Calculated properties

| Crystal | Space group | System | Theory | Remark | Result |
|---|---|---|---|---|---|
| TaMo2 | P4/mmm | - | LDA (VWN) | - | N(E) within ~0.2 eV of EF 0.480 states/eV per atom |
| LaAu2GaSn | P4/nmm | - | GGA-PBEsol | - | atomic volume 22.0 Å^3/atom |
| RuAl2 | Fddd | point defect P_Ru, 1-in-8 replacement | GGA-PBEsol | - | substitution energy 3.99 eV |
| K2Sr2STe2 | Immm | - | HSE06 | - | computed E_gap 2.65 eV |
| Sn2SiGe3 | P1 | point defect Sb_Ge (site 3 of 6), 1-in-12 replacement | r²SCAN | - | cell length a 4.239 Å; lattice parameter b 7.360 Å; lattice constant c 11.19 Å; mean dopant-site bond length (CN = 4) 2.716 Å; volume change per atom 3.109 % |
| Pb3Zr2TiO9 | Amm2 | neutral point defect V_Zr, supercell size: 30 atoms | GGA-PBEsol | - | computed HOMO-LUMO energy gap ΔEHL 1.136 eV |
| Sb6SSe3Te5 | Cm | sheet, 2 layers | rVV10 | doubtful | VBM depth below vacuum 5.08 eV |
| K2Sb2SeTe3 | P1 | neutral Te-on-Se antisite, 32-atom cell, from the pure elements | optB88-vdW | doubtful: it includes the strain energy of another functional's geometry | E_f 0.44 eV |
| Pd2CuSn | P4/mmm | neutral point defect Sn_Pd, supercell size: 32 atoms | r²SCAN | - | N(E) within ~0.4 eV of EF 0.415 states/eV per atom |
| Fe4Pt4Ni5 | P-1 | neutral point defect Ni_Fe, 26 atoms per supercell, pure elements as reference | r²SCAN | - | E_f 0.41 eV |
| Zr3Rh2PdAl3 | P31m | Co substituting for Rh, 1 in 6 | GGA-PBEsol | - | N(E) within ~0.4 eV of EF 0.518 states/eV per atom |
| Cu2Cr3TaS8 | P2/m | point defect Cd_Cu, 1-in-4 replacement | PBEsol+DMFT | not the ground state | maximum long-time d-shell magnetic moment in the paramagnetic phase 3.216 μ_B; maximum instantaneous local moment of a d shell 3.433 μ_B |